First-principles data

Ni8Zn2As (Immm) | DFT-r2SCAN | distance between the nearest nickel and arsenic atoms 2.25 angstrom | distance between the nearest nickel and zinc atoms 2.41 angstrom | smallest nickel–nickel separation d_min 2.45 angstrom
Ag4 Mg3 (#148) | DFT-r2SCAN | unscreened Drude plasma energy 7.89 eV | unscreened plasma energy (minimum over polarisation directions) 7.83 eV | lowest bulk plasmon energy 7.92 eV | LSPR quality factor −ε′/ε″ (λ = 633 nm) 1.5 | absorptance averaged over the solar spectrum in the opaque limit 16 % | visible light transmittance of a 10 nm film 31 %
Al1 Ga1 Sc3 (#63) | DFT-r2SCAN (remark: metallic, and in good metals electrons carry most of the heat) | Pugh's ductility index (B/G) 1.85 | compressional wave velocity 5.82 km s⁻¹ | transverse sound velocity 3.26 km s⁻¹ | vm 3.63 km s⁻¹ | Debye temperature 397 K | κL,min 0.93 W m-1 K-1
Ag2 Se2 Te1 (#12) | r2SCAN+rVV10 | reflectivity at 450 nm 49 % | reflectivity at 550 nm 46 % | reflectivity at 633 nm 43 % | reflectivity at 650 nm 43 %